Ti2Pt2GeSi [R3m], neutral Ge antisite on the Ti site (site 1 of 2), 24-atom host supercell, chemical potentials taken from the elemental phases / TPSS (remark: doubtful: it includes the strain energy of another functional's geometry) / formation energy 2.15 eV
SnGeS2, atomically thin sheet / DFT (PBE) / energy of mixing from GeS and SnS as such sheets 0.901 meV/atom
Au2HgSiTe4 [I-42m] / r2SCAN meta-GGA / formation energy -0.07 eV per atom
CdAlGaS4 [P2], Bi substituting for Cd (site 2 of 2), 1 in 4 / DFT (PBE) / substitution energy 2.32 eV